Computed values

Compound	Case	Method	Remark	Mean harmonic wavenumber weighted by IR intensity [cm^-1]	ω_harm (D in place of H) [cm^-1]
SiO₂(101) (α-cristobalite, 4.9 single silanols/nm²)	band of the bend of CH bonded to two C and Hf (mixed with the C-C stretch of CH bonded to two C and Hf; the 2nd highest in wavenumber of 5 such; 4 modes per cell) at the reacting site after the step O-H* + Hf(MeCp)2Me(OMe) → O-Hf(MeCp)2(OMe)* + CH4, supercell cross-section 1.6 nm²	r²SCAN+rVV10	such values missed their lab check in r2SCAN+rVV10; the product may have lower forms	1062	806